Calculated properties

## Sb4S2TeSeCl4 in Cm, monoclinic
M06-SX results
theoretical VBM–CBM gap: 2.04 eV

## Ni6TiGe in P4/mmm, tetragonal
GGA-PBEsol results
theoretical VBM–CBM gap: 0.00 eV

## brownmillerite C2A, pressurized to 2 GPa
r²SCAN results
theoretical VBM–CBM gap: 4.33 eV

## Sc4CoCu2Ga in R-3m, -1.2% biaxial strain in the (10-10) plane
GGA-PBEsol results
theoretical VBM–CBM gap: 0.00 eV

## Cd3SnSe3Te in Amm2
HSE results
theoretical VBM–CBM gap: 0.00 eV

## Cu3Au-type Ir3V
HSE results
theoretical VBM–CBM gap: 0.00 eV

## Chevrel-phase Mo3Te4, (11-20)-plane biaxial strain: +1.6%, cell clamped out of plane
DFT-LDA results
theoretical VBM–CBM gap: 0.00 eV
experiment: unstrained Mo3Te4 (hR15, R-3): band gap = 0 eV (a metal, no gap)

## C5H6N2O5 in P-1, at 1 GPa
DD-RSH-CAM results
theoretical VBM–CBM gap: 5.04 eV